{"compound": "hexagonal boron nitride", "system": "Si(B)–Be(B) complex, at the measured lattice, charge -1, spin 1/2, about C1 symmetry, nucleus: N with 2 B at 1.41 to 1.44 Å and 1 Si at 1.70 Å, 1.7 Å from the atom with the most spin", "method": "DD-PBE0 on HSE06 geometries", "remark": "this charge is never the stable one", "isotropic part of the nitrogen-14 hyperfine tensor [MHz]": 19.4, "¹⁴N anisotropic hyperfine constant b (A∥ = a + 2b) [MHz]": 2.95, "¹⁴N NQCC [MHz]": -0.96, "integrated spin magnetization in the atom's Voronoi volume [electrons]": 0.057}
{"compound": "InAlP2", "space_group": "P-4m2", "system": "Mo on Al's site, in the growth that favours it most, with chemical potentials relative to the elements of -1.16 eV for Mo and -1.24 eV for Al", "method": "r²SCAN with HSE06 band edges", "remark": "not checked against measurements", "defect formation energy ΔHD,q (q = +3, EF = EV) [eV]": 2.08, "defect formation energy ΔHD,q (q = +2, EF = EV) [eV]": 1.56, "defect formation energy ΔHD,q (q = +1, EF = EV) [eV]": 1.55, "defect formation energy ΔHD,q (q = 0, EF = EV) [eV]": 2.80, "defect formation energy ΔHD,q (q = -1, EF = EV) [eV]": 4.52, "defect formation energy ΔHD,q (q = -2, EF = EV) [eV]": 7.20}
{"compound": "amorphous InGaZnO_x (In/Ga/Zn molar ratio 1/4/1)", "system": "O atom (neighbours Ga at 1.91 Å (which has 5 O), In at 2.13 Å (5 O), In at 2.16 Å (6 O)), defect-free, quenched sample 4, 1 eV broadening, energy scale calibrated to ZnO's measured peak", "method": "r²SCAN with a full core hole", "remark": "not checked against measurements; a learned potential made the glass", "σ_peak (O K-edge absorption, 1st of 2 peaks) [Mb]": 0.99, "absolute height of the 2nd of 2 peaks in the oxygen K-edge absorption spectrum [Mb]": 0.71}
{"compound": "amorphous Al2O3 on single-layer MoS2", "system": "O dangling bond (backed by two Al) (charge -1; 1.1 Å into the amorphous Al2O3 from the interface; nearest its centre are O at 0.0 Å, Al at 1.7 Å and Al at 1.7 Å) in a stack", "method": "PBEsol on HSE06+D3(BJ) geometries", "remark": "atoms' shifts narrowly missed their lab check; one small model of the interface; includes a wider rearrangement of the stack", "defect-induced initial-state O 1s binding-energy shift for one atom 3.0 Å from the defect center (3rd highest value among 3 site types at that distance) [eV]": -0.37, "defect-induced ΔEB(O 1s) (initial state, one atom 3.0 Å from the defect center, 2nd highest of 3 distinct values there) [eV]": -0.28, "defect-induced ΔEB(O 1s) (initial state, one atom 3.0 Å from the defect center, highest of 3 distinct values there) [eV]": 0.22, "defect-induced initial-state O 1s binding-energy shift for one atom 3.1 Å from the defect center (lower-valued of 2 site types at that distance) [eV]": -0.93, "defect-induced initial-state O 1s binding-energy shift for one atom 3.1 Å from the defect center (higher-valued of 2 site types at that distance) [eV]": -0.34, "initial-state S 2p BE with the defect minus that without it, for one atom 3.1 Å from the defect center [eV]": -0.27}
{"compound": "interstitial H near the interface of SiO2 on the polar faces of 4H-SiC (model 3)", "system": "0.1 Å into the amorphous SiO2 from interface 2, the C face, (000-1), of 4H-SiC against SiO2, bonded to 1 C at charge +1, bonded to 1 Si at charge -1", "method": "HSE06", "remark": "one site in one model; a metastable level; its depth differs with its charge; this method missed its lab check", "trap energy ET − EV for the 0/-1 transition, with EV of 4H-SiC [eV]": 1.52, "ε(0/-1) relative to the conduction band minimum of 4H-SiC, measured downward [eV]": 1.61, "(0/-1) charge transition level above the a-SiO2 VBM [eV]": 4.16, "(0/-1) charge transition level below the CBM of amorphous SiO2 [eV]": 3.32}
{"compound": "gaseous Nb(tBu)F4⁻", "system": "doublet, anion of: (tert-butyl)tetrafluoroniobium", "method": "ωB97X-D3(BJ)", "central atom–ligand distance d(Nb–C) [Å]": 2.188, "length of the shortest bond between central Nb and ligand F [Å]": 1.905, "longest Nb–F distance from the central atom to a ligand [Å]": 1.994, "minimum bond angle θ(C–Nb–F) [°]": 90, "largest carbon–niobium–fluorine bond angle [°]": 111, "smallest angle between two Nb–F bonds at the same Nb atom [°]": 89}
{"compound": "water attack on cluster-modeled HfO2 (Hf(OH)3-OHf(OH)3) with Hf-O bond rupture in aqueous solution", "system": "2 further explicit waters, in pure water, hydrolysis", "method": "PBE0-D3(BJ)/SMD//B3LYP-D4", "remark": "this method missed its lab check; the metal has fewer neighbors than in many solids, so may react far more easily than its film; the metal may hold too few waters; ωB97M-V's barriers on metals are below measured ones; forms with a further bridge, which can be much lower, were left out", "Gibbs free energy of activation ΔG‡ at 25 °C for the greatest climb from the reactants or any previously reached minimum [kJ mol⁻¹]": 44.7, "log10 of the Eyring rate constant per bond (s⁻¹) in pure water at 25 °C": 5.0}
{"compound": "polar orthorhombic (Pca21) Hf0.75Zr0.25O2 with Ba on 6.25% of the cation sites and compensating vacancies on 3.12% of the O sites", "system": "stress-free, one quasi-random Hf23Zr7Ba2O62 cell", "method": "LDA", "remark": "not checked against measurements", "bulk modulus (Voigt–Reuss–Hill average) [GPa]": 199, "Hill-averaged shear modulus [GPa]": 101}
{"compound": "hydroxylated monoclinic HfO2(-111) surface bearing 2.3 terminal OH and 2.3 bridging OH per nm²", "system": "reaction O-H* + GaMe3 → O-GaMe2* + CH4 (first ligand exchange), 1.31 nm² cell", "method": "HSE06-D3(BJ)//r²SCAN+rVV10", "remark": "r2SCAN+rVV10 missed its lab check on barriers; other bonds change too", "reaction barrier with respect to the adsorbed initial state [eV]": 0.74, "relative energy of the TS (separated reactants = 0) [eV]": -0.60, "transition-state energy relative to the adsorbed products [eV]": 0.92, "overall ΔE‡ including the desorption step (greatest rise from any state to any that follows it) [eV]": 0.74}
{"compound": "cubic Y2O3", "space_group": "Ia-3", "system": "interstitial O next to interstitial O, charge -2, C1 symmetry", "method": "PBEsol at r²SCAN's lattice", "shortest O–O bond length at the defect [Å]": 1.476, "⟨d(O–Y)⟩ over 4 Y neighbours of the defect O closest to Y [Å]": 2.199}
{"compound": "metathesis reaction MoF5 + TiCl4 → MoClF4 + TiCl3F in the gas phase", "method": "ωB97X-D3(BJ)", "Mo–F bond distance (reacting bond, first reactant) [Å]": 1.81, "first-reactant Mayer bond order for the Mo–F bond that undergoes reaction": 0.96, "atomic charge of Mo in the first reactant from Hirshfeld population analysis [e]": 1.08, "R_Ti–Cl (reacting bond in reactant 2) [Å]": 2.16, "Mayer's bond order for the reacting titanium-chlorine bond in the second-listed reactant": 1.20, "Hirshfeld (stockholder) charge of titanium in the second reactant [e]": 0.42}
{"compound": "F-43m phase of SiGe with Cd-for-Ge substitution at 6.25% of the Ge positions (doping level 1.5×10²¹ cm⁻³)", "system": "ordered alloy, periodic array of neutral dopants, at the undoped r2SCAN lattice, no spin-orbit coupling", "method": "r²SCAN", "remark": "not checked against measurements", "distance of EF below the VB edge (undoped host, equal number of holes, jellium countercharge) [eV]": 0.668}
{"compound": "clean (0001) surface of ruthenium", "system": "band of the rock of CH3 bonded to N (mixed with the antisymmetric N-C stretch of CH3 bonded to N; the 2nd highest in wavenumber of 4 such; 13 modes per cell) at the reacting site after the step Ta(NMe2)5 → Ta(NMe2)4* + NMe2*, 1.0 nm² cell", "method": "PBEsol", "remark": "such values missed their lab check in r2SCAN+rVV10; another conformer than in r2SCAN+rVV10; the product may have lower forms", "intensity-weighted mean harmonic frequency [1/cm]": 1055}
{"compound": "gallium arsenide", "system": "Ta(Ga) center, net spin 0 μB at charge +2 and 1 μB at charge +1", "method": "HISS", "remark": "such barriers missed their lab check, and real ones can be far lower", "classical barrier for hole capture at charge state +1 (configuration-coordinate diagram) [eV]": 0.00, "nonradiative hole capture barrier in the Marcus approximation, charge state +1 before capture [eV]": 0.00}
{"compound": "low-density a-InGaZnO4 (ρ = 5.53 g/cm³)", "system": "O atom (neighbours Zn at 1.95 Å (which has 4 O), In at 2.08 Å (5 O), In at 2.08 Å (5 O); 3.44 Å from the defect) at an O vacancy with one H 3.2 Å away (charge 0; as H on metal; the missing O was bonded to 3 In and 1 Ga; the metals nearest to the vacant site are In at 1.9 Å, Zn at 2.1 Å, In at 2.3 Å, Ga at 3.0 Å and Ga at 3.5 Å)", "method": "r²SCAN", "remark": "not checked against measurements; a learned potential made the glass; this form is never the stable one in HSE06", "Fermi contact coupling A_iso of ¹⁷O [MHz]": -50.4, "principal ¹⁷O HFCC (smallest in magnitude) [MHz]": -40.1, "intermediate-magnitude ¹⁷O A-tensor principal component [MHz]": -40.3, "largest-magnitude principal value of the ¹⁷O hyperfine tensor [MHz]": -70.8}
{"compound": "rutile germanium dioxide", "space_group": "P4_2/mnm, #136", "system": "N(O)–F(O) complex, charge 0, C2v symmetry, local vibrational mode: the highest of 2", "method": "r²SCAN", "remark": "may lie within the host's longitudinal optical band", "fraction of the mode's kinetic energy localized on the defect's N atom": 0.82, "tilt of the defect N atom's oscillation direction away from the c-axis [°]": 90}
{"compound": "zinc oxide", "system": "N(O)–Ag(Zn) complex, charge +3, spin 1/2, about Cs symmetry", "method": "DD-PBE0 on HSE06 geometries", "total net spin on silver atoms [electrons]": -0.10, "total net spin on nitrogen atoms [electrons]": 0.80, "total net spin on oxygen atoms [electrons]": 0.27, "total net spin on zinc atoms [electrons]": 0.02}
{"compound": "defect complex of an O vacancy and 2 N substituted for 2 adjoining O in the vicinity of the a-SiO2–a-InGaZnO4 interface (structural model 2)", "system": "0.5 Å into the amorphous InGaZnO4 from interface 2", "method": "TASK", "remark": "one site in one model; a metastable level in HSE06; involves a charge at which two N have bonded as N2 or its anion; a nearby site is lower; a lower state of another sort isn't counted; the defect moves or rebonds away from this site; includes a wider rearrangement of the stack; an unsure charge correction; the same calculation in HSE06 missed its lab check", "(+3/+2) charge transition level above the a-InGaZnO4 VBM [eV]": 1.31}
{"compound": "TaC", "space_group": "Fm-3m", "system": "Os migration by the vacancy mechanism, on C's site, paired with a vacancy of C", "method": "optB86b-vdW on r²SCAN geometries", "remark": "not checked against measurements", "solute–vacancy binding energy (positive = attractive) [eV]": 0.12}
{"compound": "bond scission of adsorbed ZnCl2 that gives ZnCl* and Cl* on tungsten (110)", "method": "r²SCAN+rVV10//rev-vdW-DF2", "remark": "this method puts whole depositions too far uphill", "reaction energy with each species adsorbed separately [eV]": -0.86}
{"compound": "the gas-phase protolysis MoF5 + (CH3)3CNH2 → Mo((CH3)3CNH)F4 + HF", "method": "PBE0-D3(BJ)//ωB97X-D3(BJ)", "remark": "the same calculation in ωB97M-V missed its lab check on transition metals' reaction enthalpies", "heat of reaction ΔH at 298 K [kJ mol⁻¹]": -49.7}
{"compound": "SnF4 (001) surface", "system": "reaction Sn* + 4 F* + 2 Hacnac(g) → Sn vacancy + SnF2(acnac)2(g) + 2 HF(g) (acnac = 4-iminopent-2-en-2-olate) at a top Sn atom (originally bonded to 6 F), 1.65 nm² cell", "method": "RPBE//r²SCAN+rVV10", "remark": "r2SCAN+rVV10 missed its lab check on which materials etch", "ΔE_rxn per atom removed (overall reaction) [eV]": 1.18}
{"compound": "a-InGaO (In:Ga = 3:1)", "system": "In atom (neighbours O at 2.11, 2.14, 2.20 and 2.53 Å; nearest metal In at 3.30 Å; 2.01 Å from the defect) with the most spin in its sphere at an O vacancy holding one H (charge 0; as H on metal; the missing O was bonded to 2 In and 1 Ga; nearest metals In at 2.0 Å, Ga at 2.2 Å, Ga at 2.9 Å, In at 3.3 Å and In at 3.6 Å)", "method": "r²SCAN", "remark": "a learned potential made the glass; it may ionize in a larger cell; this form is never the stable one in HSE06", "atomic s spin population ρs in the PAW sphere [electrons]": 0.198, "p-electron spin moment of the atom within its PAW sphere [electrons]": 0.065, "d contribution to the atomic spin moment inside the PAW sphere [electrons]": -0.004}
{"compound": "bare, unpassivated (110) In0.5Ga0.5As", "system": "F atom (bonded to Ga of the surface) of reacted ClF3 (split into Cl (on As and In), F (on Ga), F (on In) and F (on Ga and In)), coverage 0.69 per nm²", "method": "HSE06 ΔSCF on r²SCAN+rVV10 geometries", "remark": "not checked against measurements; the alloy is an ordered stand-in; other products may be lower", "ΔBE F 1s vs. gaseous ClF3 reference averaged over 3 F atoms bonded to Cl [eV]": -4.79}
{"compound": "the gas-phase dissociative electron attachment e⁻ + PH(NEtMe)2 → PH(NEtMe)⁻ + NEtMe", "method": "CCSD(T)//ωB97X-D3(BJ)", "remark": "not checked against measurements", "thermochemical onset at 0 K [eV]": 2.10}
{"compound": "MoO2Cl2(ads) on B-precovered Mo(321) with an B areal density of 16.2 × 10^14 cm⁻²", "system": "1.11 nm² cell", "method": "RPBE//rev-vdW-DF2", "remark": "the same calculation in rev-vdW-DF2 missed its lab check on clean surfaces; it may split as it lands; an adsorbed state may be short-lived; the search may have missed a lower arrangement of the layer", "change in E_ads with respect to the pristine surface (positive = less strongly bound) [eV]": 2.26}
{"compound": "tantalum diboride", "space_group": "P6/mmm, #191", "system": "In diffusing by the vacancy mechanism, on Ta's site, paired with a vacancy of Ta", "method": "RPBE on r²SCAN geometries", "remark": "the same calculation in r2SCAN missed its lab check", "activation energy of diffusion at a fixed vacancy concentration [eV]": 5.29}
{"compound": "a-InZnO (In:Zn = 2:1)", "system": "O atom (bonded to 2 In and 1 Zn; 3.24 Å from the defect) at an O vacancy (charge 0; the missing O was bonded to 4 In; nearest metals In at 1.7 Å, In at 2.4 Å, In at 2.5 Å, In at 2.8 Å and Zn at 3.7 Å)", "method": "r²SCAN", "remark": "not checked against measurements; a learned potential made the glass; includes a lasting rearrangement of the glass; with the core hole its sign may differ", "initial-state O 1s core-level binding energy shift relative to the O average in the defect-free film [eV]": 0.44, "ΔEB(O 1s, initial state) with respect to the same site in the defect-free cell [eV]": 0.40}
{"compound": "amorphous In-Ga oxide (In:Ga = 1:5)", "system": "Ga atom (neighbours O at 1.83, 1.85 and 1.87 Å; H at 1.52 Å; nearest metal Ga at 2.83 Å; 1.52 Å from the defect) at an O vacancy holding two H (charge 0; as two H on metals; the missing O was bonded to 3 Ga; nearest metals Ga at 1.9 Å, Ga at 1.9 Å, Ga at 2.1 Å, Ga at 3.1 Å and Ga at 3.6 Å)", "method": "HSE06 on r²SCAN geometries", "remark": "such values missed their lab check; a learned potential made the glass", "gallium-71 quadrupolar coupling C_Q [MHz]": -31.4, "asymmetry parameter η of the electric field gradient tensor": 0.67}
{"compound": "polar orthorhombic (Pca21) ZrO2 with Sr on 6.25% of the cation sites and Nb on 12.5% of the cation sites", "system": "stress-free, one quasi-random Zr26Nb4Sr2O64 cell, single domain, axis 1 the long one and 3 along the polarization as counted from fluorite", "method": "HSE06", "remark": "not checked against measurements", "e33 [C/m²]": -1.62, "e31 [C/m²]": -3.45, "e32 [C/m²]": -2.61, "e15 [C/m²]": -0.35, "e24 [C/m²]": 0.88}
{"compound": "amorphous InGaZnO_x (In/Ga/Zn molar ratio 1/3/6)", "system": "nearest metal to an H on metal at an O vacancy holding one H (charge -1; with two electrons trapped on metals)", "method": "r²SCAN ΔSCF", "remark": "not checked against measurements; a learned potential made the glass; without the cell's charged background, about 0.2 eV higher per unit of positive charge; some sites may ionize in a larger cell; some sites include a lasting rearrangement of the glass; most sites are probably less stable than at charge +1", "Zn 2p BE shift vs. the defect-free film's Zn mean (average of 16 Zn sites) [eV]": 0.10, "minimum Zn 2p core-level shift (CLS) across 16 Zn sites, referenced to the mean Zn binding energy in the defect-free film [eV]": -0.31, "shift in Zn 2p core-electron binding energy (ΔCEBE) from the Zn average of the film without defects, maximum of 16 zinc sites [eV]": 0.46}
{"compound": "(100) face of bare copper", "system": "ordered monolayer of the phosphonic acid C11H26NO3P (R-PO(OH)2 → RPO3H* + ½ H2, R = 11-aminoundecyl)", "method": "BEEF-vdW on rev-vdW-DF2 geometries", "remark": "not checked against measurements; a small difference, which magnifies errors", "reaction energy per additional molecule as coverage goes from 3.94 to 4.51 nm⁻² (negative if favourable) [eV]": -2.6}